AlLaSSe [Pm] by rSCAN => computed lowest direct band-gap energy E_dir 1.163 eV
ITeY [Pmmn] by r2SCAN+rVV10 => computed lowest direct band-gap energy E_dir 1.699 eV
TeO3 [R-3c] by M06-SX => computed lowest direct band-gap energy E_dir 3.424 eV
cesium auride [Fm-3m] by RS-DDH => computed lowest direct band-gap energy E_dir 3.409 eV
GaHBr [C2/m] by DD-r2SCANH => computed lowest direct band-gap energy E_dir 3.671 eV
palladium dioxide [P63mc], (0001) plane strained biaxially by +1% by DFT (LDA) => computed lowest direct band-gap energy E_dir 1.389 eV
rocksalt lead selenide [Fm-3m], (110)-plane biaxial strain: +1%, cell clamped out of plane by DD-r2SCANH+SOC => computed lowest direct band-gap energy E_dir 0.237 eV [measured: unstrained PbSe (rocksalt, Fm-3m): smallest direct gap 0.29 eV (300 K)]
AlTaO4 [Cmmm] by hybrid DFT (HSE06) => computed lowest direct band-gap energy E_dir 3.406 eV